Ta4WCr (P4/mmm) by PBEsol -> D(E) averaged from about 0.2 eV below to about 0.2 eV above EF 1.036 states/eV per atom
YTeBr (Pmmn), Lu on the Y site (LuY), sublattice concentration 1/8 by HSE06+D3(BJ) -> calculated largest gap near EF 1.969 eV, calculated HOMO-LUMO energy gap ΔEHL 1.969 eV
Cs2ScCoBr6 (P-3m1) by PBEsol -> heat of formation -1.59 eV per atom
Cs2CuAuBr6 (I4/mmm), (100) surface, 15.1 Å film by HSE06 -> ionisation energy 6.53 eV